DFT results

formula & space group & case & method & result \\
\hline
Cs2DyCuCl6 & Fm-3m & - & hybrid DFT (HSE06) & maximum local spin moment 4.906 μ_B \\
Ti$_2$TaCo$_6$Al$_3$ & Pmm2, No. 25 & (001)-plane biaxial strain: +1.5%, cell clamped out of plane & DFT (PBEsol) & net magnetization 0.05 μB per atom \\